Calculated properties

[r²SCAN] La3Pt4Zn7(310) surface (space group #12): surface energy = 1.05 J/m2
[r²SCAN] La6Sn3O2 (space group C2/m): largest atomic moment = 0.04 μB, magnetisation = 0.04 T, size of the spin polarisation at Fermi level = 14 %
[HSE] La3YO6 (space group R-3): calculated band gap = 5.39 eV
[RPBE] Ba2GeIn7(112) surface (space group #115) (remark: relaxed again to a volume 8% larger than its try's): adsorption energy of H by RPBE = 0.25 eV, adsorption energy of OH by RPBE = -0.49 eV, adsorption energy of H less that of OH by RPBE = 0.75 eV